Within r2SCAN meta-GGA, O12Sb4Zr (I4/mmm) is found to have a mean Bader atomic volume of zirconium of 9.8 Å3, a mean Bader atomic volume of antimony of 8.9 Å3 and a mean Bader atomic volume of oxygen of 14.2 Å3. Within r2SCAN+U, FeH5NO10P3 (C2/c) is found to have a mean Bader atomic volume of nitrogen of 15.2 Å3, a mean Bader atomic volume of hydrogen of 2.6 Å3, a mean Bader atomic volume of iron of 7.4 Å3, a mean Bader atomic volume of phosphorus of 2.9 Å3 and a mean Bader atomic volume of oxygen of 16.6 Å3. cesium manganese ferrocyanide (Cs2MnFe(CN)6) (Fm-3m) was studied in r2SCAN meta-GGA, where its mean Bader atomic volume of cesium equals 40.3 Å3, its mean Bader atomic volume of manganese equals 9.8 Å3, its mean Bader atomic volume of iron equals 7.8 Å3, its mean Bader atomic volume of carbon equals 10.3 Å3 and its mean Bader atomic volume of nitrogen equals 21.0 Å3. AtHNa (P-1) was studied in r2SCAN+rVV10, where its mean Bader atomic volume of sodium equals 11.3 Å3, its mean Bader atomic volume of hydrogen equals 9.4 Å3 and its mean Bader atomic volume of astatine equals 64.4 Å3. Within r2SCAN meta-GGA, Ca14Si19 (R-3c) is found to have a mean Bader atomic volume of calcium of 14.6 Å3 and a mean Bader atomic volume of silicon of 28.2 Å3. Zr3Mn (Cmcm) was studied in r2SCAN meta-GGA, where its mean Bader atomic volume of zirconium equals 20.8 Å3 and its mean Bader atomic volume of manganese equals 22.9 Å3. Within r2SCAN meta-GGA, RhScYZn (F-43m) is found to have a mean Bader atomic volume of yttrium of 15.0 Å3, a mean Bader atomic volume of scandium of 11.9 Å3, a mean Bader atomic volume of rhodium of 28.8 Å3 and a mean Bader atomic volume of zinc of 21.7 Å3. PSiV6 (Pm-3) was studied in r2SCAN meta-GGA, where its mean Bader atomic volume of vanadium equals 10.9 Å3, its mean Bader atomic volume of silicon equals 17.2 Å3 and its mean Bader atomic volume of phosphorus equals 17.3 Å3.